Computed values

r2SCAN+rVV10 predicts that P4/mbm Hf3Si2(100) on Fm-3m NbN(100) has a work of separation of 2.86 J/m², a shortest distance across of 2.12 Å and a contact potential of 0.523 eV.
HSE06 + spin-orbit coupling gives the junction between AlAs and Al₀.₆₂₅Ga₀.₃₇₅As₀.₆₂₅Sb₀.₃₇₅, pseudomorphic on GaAs₀.₈₇₅Sb₀.₁₂₅(001) an electron barrier from the first layer into the second of 0.226 eV, a hole barrier from the first layer into the second of -0.751 eV, a calculated first layer's gap of 1.93 eV and a calculated second layer's gap of 1.40 eV.